Calculations on Sc2Pb in P63/mmc with PBEsol yield a min. optical phonon freq. at Γ (imag. as negative) of 56.53 cm^-1.